Simulation summary

Within DFT-r2SCAN, In diffusion in the Σ9 symmetric tilt grain boundary of fcc Cu with (221) boundary plane and [1-10] tilt axis (remark: this method missed its lab check) is found to have an E$_{segr}$ vs the solute in its ground-state site in bulk Cu (<0 = bound) of -0.46 eV.